| compound | space group | theory | density [g/cm³] | energy above competing phases [meV/atom] | cohesive energy [eV/atom] | states at Fermi level [per eV per atom] |
|---|---|---|---|---|---|---|
| Sc₂HfSe₃S | Amm2, No. 38 | r2SCAN+rVV10 | 5.91 | 59 | 5.61 | 0.42 |